{"compound": "IrNi3Si4", "space_group": "Pm", "system": "under biaxial strain of -1.5% in the (010) plane", "method": "r2SCAN meta-GGA", "volume [Å³ per atom]": 12}